Calculated properties

B2GP-PLYP-D3(BJ)//ωB97X-D3(BJ) predicts that CHF2⁻ formation from gaseous CH2FCHF2 by electron-induced dipolar dissociation with loss of CH2F⁺ (parent molecule: 1,1,2-trifluoroethane) (remark: not checked against measurements) has an E_th (thermochemical, 0 K) of 12.30 eV.
ωB97M-V//ωB97X-D3(BJ) predicts that the gas-phase dissociative electron attachment e⁻ + SiHEt3 → SiHEt2⁻ + C2H5 (remark: not checked against measurements) has an E_th (thermochemical, 0 K) of 2.66 eV.